Calculated properties

Ni2Al3 [No. 164] by RPBE on rescaled r²SCAN geometries (remark: not checked against measurements) => bulk ballistic conductance per area at 300 K (along [1-210]) 0.576 ×10¹⁵ S/m²
Pt2Si (diplatinum silicide) [No. 139] by RPBE on rescaled r²SCAN geometries (remark: not checked against measurements) => bulk ballistic conductance per area at 300 K (along [001]) 0.970 ×10¹⁵ S/m²
HfN (hafnium nitride) [No. 225] by PBEsol on rescaled r²SCAN geometries (remark: not checked against measurements) => bulk ballistic conductance per area at 300 K (along [110]) 1.17 ×10¹⁵ S/m²